DFT results

Within HSE, K2BiHgO4 (space group C2) is found to have a sizes of the largest moments within atomic spheres (O) of 0.36 μB.